PBEsol on HSE06 geometries gives a vacancy of Al next to interstitial H in θ-Al2O3 (C2/m) (charge 0, spin 1, on the Al site with 4 O at a mean 1.77 Å, about C1 symmetry, nucleus: Al with 4 O at 1.75 to 1.80 Å, 3.4 Å from the atom with the most spin) a ²⁷Al C_Q of -7.68 MHz and an atomic spin population (Voronoi partitioning) of -0.001 electrons.
PBEsol on HSE06 geometries gives a magnesium–zinc defect pair (Mg_Al–Zn_Al) in aluminum nitride AlN (charge -1, spin 1/2, about Cs symmetry, nucleus: Al with 4 N at 1.85 to 1.91 Å, 2.97 Å from the atom with the most spin) a ²⁷Al C_Q of -4.06 MHz and an atomic spin population (Voronoi partitioning) of -0.002 electrons.